PtTaGe in P2_1/m
functional: HSE06
atomic volume: 16.1 Å3/atom

ordered Ga0.6Al0.4P0.6Sb0.4 in R3m, Si_Sb defect (next to 4 Ga), 1 in 8
functional: MS-PBEl
DOS within ~0.4 eV of E_F: 0.072 states/eV per atom

Mg5AgIn4 in P4/mmm, (110) surface, 6.9 Å film
functional: r2SCAN+SOC
surface energy per unit area: 0.70 J/m²

scheelite-type yttrium vanadate in I4_1/a, Ag_Y defect, 1 in 4
functional: DD-RSH-CAM
theoretical highest occupied to lowest unoccupied eigenvalue gap: 2.797 eV
total spin magnetic moment of the cell: 2 μ_B
maximum spin magnetic moment on a single atom: 0.754 μ_B